DFT results

Crystal	Symmetry	Case	Theory	Remark	Result
TiB3O6	P63/m	-	DFT-r2SCAN	-	calculated E_gap 0.81 eV
KNb12C8Se8	P63/mmc	-	DFT-r2SCAN	-	calculated E_gap 0.00 eV
Ba4Cu3O6(CO3)	Imm2	-	r2SCAN+U	-	maximum atomic magnetic moment μ_max 0.55 μ_B; magnetisation μ_0M 0.00 T
Os2As2TeSe	P21	(001) surface	r2SCAN+rVV10	may be polar	surface energy σ 1.55 J/m²
LaMnSi(001) surface	P4/nmm	-	RPBE	on (001), next to La, Mn and Si	RPBE energy of N2 fragments coadsorbed on neighboring sites -0.81 eV
Hf5S8	R-3m	-	DFT-r2SCAN	-	K_0 83 GPa
Li3Ba3Sm2ScO9	C2221	-	DFT-HSE06	4f levels left out	calculated E_gap 4.37 eV
alpha2-Au3Zn(401) surface	-	-	DFT-r2SCAN	-	surface energy σ 0.97 J/m²
NdBi15SbOSe10	Pm	-	r2SCAN+rVV10	-	E_f -0.48 eV per atom
C15 CaIr2	Fd-3m	-	DFT-r2SCAN	-	net magnetization 0.15 Bohr magnetons per atom
MnSc2O4	Fd-3m	-	r2SCAN+U	-	shear modulus 68 GPa; Young's modulus E 179 GPa
TlCoRhO4	Pnma	-	DFT-r2SCAN	-	volume 12.5 Å3/atom
Hf2TiVTe2	P4mm	-	r2SCAN+D4	the magnetic order is undecided	net magnetization 0.26 Bohr magnetons per atom
PdPt3Sn4	P-3m1	(10-12) surface	DFT-r2SCAN	-	surface energy σ 1.18 J/m²
Zr3O2	R-3c	-	DFT-r2SCAN	-	net magnetization 0.00 Bohr magnetons per atom
Sc3AsSe	P4/nmm	-	DFT-PBEsol	-	volume 19.4 Å3/atom
Zn2GaPN4	P21	Cu on the Ga site (Cu_Ga)	r2SCAN, against HSE06's band edges	-	acceptor ionisation energy (E_A − E_V) 1.21 eV; Cu defect level depth (deepest level) 1.22 eV
Zn23SiS24	Cm	(010) surface	DFT-r2SCAN	-	surface energy σ 0.54 J/m²
AlGeTe	R-3m	-	r2SCAN+rVV10	-	K_0 32 GPa
Ti2BN	Pmma	-	DFT-r2SCAN	-	calculated E_gap 0.00 eV
TiIrVO6	P-421m	-	DFT-r2SCAN	-	E_f -2.26 eV per atom
LaSiTe3	P21/c	-	r2SCAN+rVV10	-	volume 32.1 Å3/atom
PtCd	P4/mmm	-	DFT-r2SCAN	-	shear modulus 53 GPa; Young's modulus E 144 GPa
AgTaF8	Cmcm	-	DD-RSH-CAM with spin-orbit coupling	-	calculated E_gap 6.11 eV